Calculated properties

Q: What does HSE06 + spin-orbit coupling give for SrCaZnAs2 (Cmc2_1)?
A: The intrinsic σ/τ at 600 K is 2.2e-05 ×10¹⁸ per Ω m s and the intrinsic σ/τ at 900 K is 0.0024 ×10¹⁸ per Ω m s.